Simulation summary

[optPBE-vdW] Fe₇Ni (Pmmm, #47) (remark: doubtful: it includes the strain energy of another functional's geometry): E_f = 0.02 eV atom⁻¹
[rVV10] C10H6Br2AuI4N2 (P-1) (remark: doubtful: a missing or small moment may come from starting with too little spin, or none): E_f = -0.06 eV atom⁻¹
[PBEsol] L12 Cu₃Ag (Pm-3m, #221): E_f = 0.08 eV atom⁻¹
[MS2] Hg₂ZnSeTe₂ (P3m1, #156) (remark: doubtful: it includes the strain energy of another functional's geometry): E_f = -0.25 eV atom⁻¹
[PBEsol] CrAu₆In (P4/mmm, #123), magnetic ordering: ferromagnetic: E_f = 0.00 eV atom⁻¹
[r2SCAN] W₃SnSe₈ (P-6m2, #187) (remark: doubtful: it includes the strain energy of another functional's geometry): E_f = -0.40 eV atom⁻¹
[PET-MAD-S 1.6+D3(BJ) (machine-learned potential)] MgAg₂SnTe₄ (Ama2, #40): E_f = -0.36 eV atom⁻¹
[HSE06] CuAg₃C₄N₄S₄ (P1, #1) (remark: doubtful: it includes the strain energy of another functional's geometry): E_f = 0.21 eV atom⁻¹
[PBEsol] Sc₂Ni₃ (Cmce, #64): E_f = -0.47 eV atom⁻¹
[r2SCAN] Np₃Te₄ (I-43d, #220): E_f = -1.36 eV atom⁻¹
[vdW-DF2] Sn4SSeTe2 (C2/m): E_f = -0.47 eV atom⁻¹
[HSE06] Cd₄SSe₂Te (I-42m, #121): E_f = -0.70 eV atom⁻¹
[r2SCAN] Rb₂PbHfSe₄ (P2/m, #10): E_f = -1.32 eV atom⁻¹
[PBEsol] Cs2FeF5 (P4/mmm): E_f = -2.56 eV atom⁻¹
[PBEsol] NbWPd₈ (P4/m, #83): E_f = -0.26 eV atom⁻¹
[RPA@PBEsol] CrCu₂ZnN (P4/mmm, #123) (remark: doubtful: it includes the strain energy of another functional's geometry): E_f = 0.14 eV atom⁻¹
[PBEsol] Mg₃WPt₁₂ (P4/mmm, #123): E_f = -0.52 eV atom⁻¹
[PBEsol] YLuZn2P2O2 (P2/m): E_f = -1.90 eV atom⁻¹
[SevenNet-0 (machine-learned potential)] MnFe₃Pt₃Ni (Pmm2, #25): E_f = -0.16 eV atom⁻¹
[HSE06] SnC (R3m, #160): E_f = 0.77 eV atom⁻¹
[r2SCAN] Pb₆SnSSe₆ (R3m, #160): E_f = -0.64 eV atom⁻¹
[optB88-vdW] NaScSSe (R3m, #160): E_f = -1.93 eV atom⁻¹
[PBEsol] Y₂Ir₆Al₃B (P-6m2, #187): E_f = -0.69 eV atom⁻¹
[PBEsol] Mg3La3Pt2Ag (P-62m): E_f = -0.68 eV atom⁻¹